Simulation summary

Formula; Symmetry; Theory; Result; experiment
BAl3As4; No. 38; PBEsol; heat of formation -0.2 eV/atom; -
PbSnS2; No. 166; PBE; "lattice parameter a 4.185 Å; c-axis lattice parameter 20.51 Å; density ρ 6.247 g cm⁻³; mean distance to the closest neighbouring atom 2.943 Å"; PbSnS2 (teallite, Pnma): density = 6.567 g/cm³ (calculated from X-ray cell)